With r2SCAN+rVV10, we obtain for the reaction 2 N (adatoms) → N2(g) (desorption of a group V dimer) at two adatoms in neighbouring hollows (bare N and bare N) on clean GaN(0001) with N adatoms, strained by −3.0% in its plane (not counting the cost of moving one adatom there from the 2×2 pattern, 0.99 nm² cell) (remark: its electronic state is in doubt) a ΔE$_{ZPE}$ of the barrier from an intermediate of -0.06 eV. With r2SCAN+rVV10, we obtain for the reaction O-H* + InCp → O-In* + CpH (first ligand exchange) on monoclinic HfO$_2$($\bar{1}$11) bearing 2.3 terminal OH and 2.3 bridging OH per nm² (hydroxylated) (simulation cell of area 1.31 nm²) (remark: other bonds change too) a vibrational zero-point contribution to the energy barrier from the adsorbed state of -0.16 eV, a change in zero-point energy from the separated reactants to the transition state of -0.13 eV and a ZPE contribution to ΔE$_{rxn}$ (separated products relative to separated reactants) of -0.02 eV.